Computed values

We ran HSE06 on r2SCAN geometries on a Zn atom (bonded to 4 O; 3.57 Å from the defect) at interstitial H (charge -1; as H on metal; nearest metals Zn at 1.8 Å, In at 2.0 Å, Zn at 2.0 Å, Ga at 3.1 Å and Zn at 3.6 Å) in a-In–Ga–Zn–O with cation ratio In:Ga:Zn = 1:3:2 (remark: such values missed their lab check; a learned potential made the glass; usually not the lowest form at this charge; includes a lasting rearrangement of the glass) and found that its ⁶⁷Zn C_Q is 26.3 MHz.
When one CO2 molecule in amorphous GeS₂ network (at one cell's bottleneck, in a ring of 10 Ge and 10 S atoms, centred 2.76 Å from the nearest atom of the undisturbed glass, closest contact O to S 2.96 Å) is calculated with PBE0-D3(BJ) on r2SCAN+rVV10 geometries (remark: not checked against measurements; a learned potential made the glass), the permeation activation energy EP (maximum along the most favorable pathway through the glass, measured from the free gas) is -0.07 eV and the energy barrier for diffusion along the easiest path through the glass (highest point minus lowest-energy site) is 0.30 eV.
We ran PBEsol on a Ruddlesden-Popper Sr₅Ti₄O₁₃ supercell (2 f.u.) in which Ba replaces 4 of the Sr atoms (lowest arrangement found, stress-free, space group Fmm2, the ideal Ruddlesden-Popper cell's axes a ≤ b, single domain at 0 K and fixed strain) (remark: the same calculation in r2SCAN+rVV10 missed its lab check; functionals disagree on how polar it is; seems to include a switch that may be irreversible; the cell is polar, so this may be a frozen ferroelectric's response) and found that its secant permittivity along b between ±1 MV/cm is 219, its induced polarisation along the b axis at 1 MV/cm, in the stiffer sense is 8.91 μC/cm², its stored energy density ∫E dP from 0 to 1 MV/cm along b, on the stiffer side of the P–E curve is 3.72 J/cm³, its change in polarization on applying 1 MV/cm along the softer of the ±b directions is 29.72 μC/cm² and its Wst (1 MV/cm, E ∥ b, softer sense) is 3.94 J/cm³.
When C on N's site next to Mg on Al's site in wurtzite AlN (space group P63mc) (in its lowest form at each charge) is calculated with r2SCAN (remark: not checked against measurements), the algebraically smallest eigenvalue of Pij, the elastic dipole tensor, in the -1 charge state with EF at the valence-band edge (positive if the crystal expands) is 0.1 eV, the middle principal elastic dipole moment at charge -1, Fermi level at VBM (sign convention: positive expands the crystal) is 17.9 eV and the most positive principal value of the elastic dipole tensor for charge state -1, Fermi level pinned at the VBM (positive for an expansive defect) is 17.9 eV.
When the complex formed by a vacancy on the O sublattice and a vacancy on the O sublattice in alpha-quartz silica (N↑ − N↓ equivalent to 1 μB at q = +1 and 0 μB at q = 0, higher-lying local minimum at q = 0) is calculated with HISS (remark: one charge is never the lowest (negative U); such values missed their lab check), the emission linewidth at 0 K for electron capture by the +1 charge state is 0.66 eV and the full width at half maximum of the emission band at 0 K for hole capture at charge 0 is 0.67 eV.
We ran r2SCAN on sphalerite-structure ZnO:(Li,Sc) with 4.17 at.% Li and 4.17 at.% Sc relative to all cations (zero stress, one Zn₄₄Li₂Sc₂O₄₈ special quasirandom structure (SQS)) (remark: the same calculation in HSE06 missed its lab check) and found that its calculated VBM–CBM gap (counting any defect levels) is 1.24 eV.
When an ordered monolayer of the carboxylic acid C7H5F9O2 (R-COOH → RCOO* + H*, R = 1H,1H,2H,2H-perfluorohexyl, H* on a surface anion) on bare wurtzite ZnO(10-10) (2.39 molecules per nm², 2 per cell) is calculated with r2SCAN+rVV10 on rev-vdW-DF2 geometries (remark: not checked against measurements), the average reaction energy per adsorbate (uncoated surface and gas as reference, negative = favourable) is -3.09 eV.
We ran r2SCAN molecular dynamics on the recoil ejection of Cl from the surface of initially bare Al(111), then modified (added Cl: 1.2 per nm²) (kick along the outward normal to the Cl atom, which has 1 Cl-Al bond to the surface and is outermost, 0.83 nm² cell at 0 K, one trajectory after a recoil of 4.799 eV) (remark: the fragment may still share charge with the slab where its flight was stopped) and found that its pull-back force on Cl at 10.26 fs is 1.93 eV/Å, its pull-back force on Cl at 22.32 fs is 1.67 eV/Å, its pull-back force on Cl at 36.21 fs is 1.23 eV/Å, its pull-back force on Cl at 49.36 fs is 0.88 eV/Å, its pull-back force on Cl at 67.1 fs is 0.57 eV/Å and its pull-back force on Cl at 83.32 fs is 0.22 eV/Å.
We ran r2SCAN+rVV10 on a free-standing (001) film of 6 cation layers cut from polar orthorhombic (Pca21) ZrO2 (polar axis c, 1×2 cell, with 2 × (OH⁻ added on the positive face and H⁺ added on the negative face), doped with 2 Y for Zr and 1 O vacancy per 53 Å² cell, dopants in the outermost cation layer at the polarization's negative face) (remark: not checked against measurements; includes a lasting rearrangement of the host; sensitive to the arrangement of H; the k-mesh can miss a band edge) and found that its ionization energy at the positive polar face is 6.63 eV, its ionization energy (IE) at the face with negative polarization charge is 6.52 eV, its electron affinity of the positive polar surface is 2.66 eV, its electron affinity (EA) on the face with negative polarisation charge is 2.54 eV and its calculated VBM–CBM gap (counting any surface states) is 3.98 eV.
We ran PBEsol with a finer k-mesh on r2SCAN+rVV10 geometries on the Mo(110)/w-Al₀.₆₇Sc₀.₃₃N(0001)/Mo(110) capacitor in short circuit (8 cation planes thick, ordered alloy with zigzag chains of the rarer cation, bcc Mo strained to fit the film, abrupt single-domain model, with Sc in place of all the outermost cations at its top interface, at the top electrode) (remark: the same calculation in r2SCAN+rVV10 missed its lab check; carriers spilled into the film in r2SCAN+rVV10, so barriers and fields reflect a pinned band edge, not the interface; includes any change in the interface's bonding) and found that its change in electron barrier height on polarisation reversal (pointing away from the electrode minus towards it) is -2.36 eV.
We ran binary-encounter-Bethe (BEB) theory on G0W0 levels//ωB97X-D3(BJ) on gaseous Sc(MeCp)3 (name: tris(methylcyclopentadienyl)scandium) (remark: not checked against measurements) and found that its total electron-impact ionization cross section at 8 eV is 0.393 Å², its total electron-impact ionization cross section at 10 eV is 2.57 Å², its total electron-impact ionization cross section at 12 eV is 5.00 Å², its total electron-impact ionization cross section at 15 eV is 10.7 Å², its total electron-impact ionization cross section at 20 eV is 21.5 Å² and its total electron-impact ionization cross section at 30 eV is 36.8 Å².
We ran a mean-field microkinetic model on optB88-vdW//rev-vdW-DF2 (worse than guessing on published processes) on the TaCl₅ → N₂H₄ thermal ALD cycle for TaN on N-terminated ε-TaN(10-11) (doses: 10 Pa for 2 s then 100 Pa for 10 s, with 5 s purges) (remark: this model missed its lab check; the model lacks some of a nitride's states, so a lack of growth may be false; self-limited growth, off the film's composition) and found that its net areal density of N atoms added per cycle at 300 °C is 0.25 atoms/nm², its net areal density of Ta atoms added per cycle at 300 °C is 0.15 atoms/nm², its net areal density of N atoms added per cycle at 400 °C is 0.51 atoms/nm² and its net areal density of Ta atoms added per cycle at 400 °C is 0.35 atoms/nm².
When gaseous MgH(NEtMe) (name: (ethylmethylamido)hydridomagnesium) is calculated with binary-encounter-Bethe (BEB) theory on Hartree-Fock orbitals with an ωB97M-V threshold (remark: this method missed its lab check), the peak total electron-impact ionisation cross-section is 14.0 Å².
When an O atom (neighbours In at 2.08 Å (which has 6 O), In at 2.10 Å (5 O), In at 2.23 Å (3 O); 2.43 Å from the defect) at an O vacancy with one H 3.1 Å away (charge -1; as H on metal; the missing O was bonded to 3 In; the metals nearest to the vacant site are In at 1.5 Å, In at 2.1 Å, In at 2.4 Å, Zn at 2.4 Å and In at 3.6 Å) in indium zinc oxide (amorphous, 2 In per 1 Zn) is calculated with r2SCAN (remark: such values missed their lab check; a learned potential made the glass; it may ionize in a larger cell; metals trap two of the electrons, and in HSE06 such forms are almost never as stable as charge +1; includes a lasting rearrangement of the glass), the ¹⁷O quadrupole coupling constant (C_Q) is 5.22 MHz and the quadrupolar asymmetry is 0.29.
When the dissociation of surface-bound SiI₃OCH(CH₂N(CH₃)₂)(CH₃) into surface-bound 1-dimethylamino-2-propoxide (dmap) and SiI₃ on Ni/Si-terminated NiSi(010) (axes b < a < c) (dmap: 1-dimethylamino-2-propoxide) is calculated with r2SCAN+rVV10//rev-vdW-DF2 (remark: the same calculation in rev-vdW-DF2 missed its lab check; the surface itself rearranges; the path may rise further; it probably has a faster way to split; only an estimate, as no saddle converged), the energy barrier for the surface reaction from the adsorbed initial state is 0.30 eV.
We ran HSE06 (relaxed in HSE06) on O at an interstitial site in amorphous In-Ga oxide (In:Ga = 1:5 at. ratio) (at a site where it rests at charge 0 as a peroxide ion, with O bonded to Ga at 1.86 Å, Ga at 2.35 Å, and O bonded to Ga at 2.04 Å, Ga at 2.19 Å, In at 2.32 Å) (remark: a learned potential made the glass; not checked against measurements, and a related check on crystals missed; one site in one model; includes a lasting rearrangement of the glass) and found that its defect correlation energy U_eff is -0.91 eV.
When a C atom (bonded to 3 H and N; C-N 1.48 Å; one of 4 alike) of intact adsorbed ZrCp(NMe2)3 on clean β-Si₃N₄(0001) slab (0.67 nm⁻² coverage) is calculated with PBEsol ΔSCF on r2SCAN+rVV10 geometries (remark: not checked against measurements; the surface is metastable, as it has a lower form; partly dissociated, with a bond stretched by over 18%), the C 1s BE shift vs. C bonded to 3 H and N in ZrCp(NMe2)3(g) is -0.17 eV.
We ran LC-ωPBE-D3(BJ)/SMD//B3LYP-D4 on OH⁻ attack on a Si(OH)₃-N(CH₃)SiH₃ cluster representing SiCN with Si–N bond rupture in aqueous medium (3 additional explicit water molecules, 1 M etchant, associative mechanism) (remark: this method missed its lab check) and found that its ΔG of the reactant complex vs. separated reactants (25 °C) is -9.0 kJ mol⁻¹, its ΔG_TS1 relative to the sum of the isolated reactants (Si–O bond making, T = 25 °C) is 53.8 kJ mol⁻¹, its relative Gibbs energy of intermediate 1 (adduct, 25 °C, separated reactants = 0) is 28.4 kJ mol⁻¹, its TS2 free energy referenced to the free reactants (H-transfer step, T = 25 °C) is 45.6 kJ mol⁻¹, its Gibbs energy ΔG of the 2nd intermediate (addition complex) relative to the infinitely separated reactants at 25 °C is 25.5 kJ mol⁻¹ and its Gibbs free energy change from the isolated reactants to transition state 3 (silicon–nitrogen bond scission) at 25 °C is 40.0 kJ mol⁻¹.
When the complex formed by Hf-site Ta and Hf-site Sn in baddeleyite-type hafnia (charge 0, spin 1/2, about C1 symmetry, nucleus: O with 1 Ta at 2.10 Å, 2 Hf at 2.14 to 2.23 Å and 1 Sn at 2.41 Å, 2.41 Å from the atom with the most spin) is calculated with HSE06 (remark: this charge is never the stable one), the oxygen-17 hyperfine interaction tensor eigenvalue closest to zero is -42.7 MHz, the principal component of A(¹⁷O) with the second-largest magnitude is -42.9 MHz, the oxygen-17 hyperfine interaction tensor eigenvalue farthest from zero is -55.3 MHz and the core-polarization contribution to the ¹⁷O isotropic hyperfine coupling constant is 2.12 MHz.
We ran r2SCAN+rVV10 on 6-atom Ni cluster on the Ir(111) surface (most stable 3D or vertical isomer) and found that its minimum Ni–Ni distance within the cluster is 2.23 Å, its nearest-neighbor distance to a surface Ir atom is 2.43 Å, its net Bader charge of the cluster is 1.03 e, its cluster net spin magnetic moment from Hirshfeld analysis is 5.8 μB and its adhesion energy relative to the free cluster frozen in its supported geometry (positive = bound) is 12.84 eV.
We ran TASK on an O vacancy near the interface of amorphous Y2O3 on amorphous SiO2 (4.3 Å into the amorphous SiO2 from interface 1, at a site bonded to 2 Si) (remark: one site in one model; a metastable level in HSE06; not converged with the cell's size; the same calculation in HSE06 missed its lab check) and found that its (+2/+1) charge transition level above the VBM of amorphous Y₂O₃ is 2.11 eV.
We ran r2SCAN-D4//ωB97X-D3(BJ) on the abstraction SiCl(CH₃)₃(g) + NH₂(g) → SiCl(CH₂)(CH₃)₂(g) + NH₃(g) (remark: the same calculation in ωB97M-V missed its lab check on activation energies) and found that its activation enthalpy at 298 K relative to the separated reactants on the doublet surface is 11.4 kJ mol⁻¹.
When the reaction Ni(dmap)2* → Ni(dmap)* + dmap* on Al/Ni-terminated NiAl(110) precovered with 4.9 C2H5 per nm² (1.64 nm² cell, dmap: 1-dimethylamino-2-propoxide) is calculated with r2SCAN+rVV10//rev-vdW-DF2 (remark: the same calculation in rev-vdW-DF2 missed its lab check on clean surfaces' barriers; the layer rearranges into a higher form than its reference, and a lower one may exist; the clean surface was searched harder than the layer; the saddle is mainly another motion than the bond's breaking; it binds differently on the clean surface; DFT didn't follow the whole path; the clean surface's value is doubtful), the TS energy shift, covered minus clean surface, gas-referenced is 1.25 eV.
When N₂H₄* → 2 NH₂* on CO-precovered Rh(111) (9.9 CO/nm²) (1.01 nm² surface supercell) is calculated with optB88-vdW//rev-vdW-DF2 (remark: the same calculation in rev-vdW-DF2 missed its lab check on clean surfaces' barriers; any barrier to entering the layer is left out), the TS energy vs. gas-phase reactant is -0.82 eV.